With r²SCAN+rVV10, we obtain for KSnBr2F (space group Imm2) an E_f of -1.76 eV atom⁻¹.
With r2SCAN, we obtain for CaPd3Ga2 (space group P6/mmm) an E_f of -0.81 eV atom⁻¹.
With rev-vdW-DF2, we obtain for ScSeCl (space group Pmmn) an E_f of -2.00 eV atom⁻¹.
Calculations on TlSc2Ga3O9 (space group P63cm) with r2SCAN yield an E_f of -2.43 eV atom⁻¹.